Crystal	Space group	System	Theory	Remark	Result
Cr₂ZnB	P6₃/mmc	-	hybrid DFT (HSE06)	-	mean density of states in a window of roughly ±0.2 eV centred on E<sub>F</sub> 0.565 states/eV per atom; arithmetic mean of the Voigt and Reuss shear moduli 108.3 GPa; Hill-averaged Young's modulus 269.4 GPa; elastic modulus C<sub>11</sub> 326.2 GPa; elastic modulus C<sub>12</sub> 99.91 GPa; elastic modulus C<sub>13</sub> 119.2 GPa
ZrSiC<sub>2</sub>	Pmn2<sub>1</sub>, orthorhombic	-	mBEEF	-	mean density of states in a window of roughly ±0.2 eV centred on E<sub>F</sub> 0.164 states/eV per atom
PbSi<sub>3</sub>CGe<sub>3</sub>	Pmm2, orthorhombic	biaxial ε<sub>∥</sub> = +3.6%, (100) plane	vdW-DF3-opt2	-	mean density of states in a window of roughly ±0.2 eV centred on E<sub>F</sub> 0.056 states/eV per atom; energy relative to the unstrained structure 26.36 meV/atom; average in-plane stress (tensile positive) 5.292 GPa
Cu6AuAl	P-6m2	-	rMS-RPBEl	doubtful	mean density of states in a window of roughly ±0.2 eV centred on E<sub>F</sub> 0.253 states/eV per atom